Task: estimate the r2SCAN result for TiSnF6 in P1.
Answer: electronic part of the relative permittivity at the r²SCAN level 2.89

Task: estimate the rev-vdW-DF2 result for BiAsTeSeS in R3m, rhombohedral.
Answer: cell volume per atom 27 Å³/atom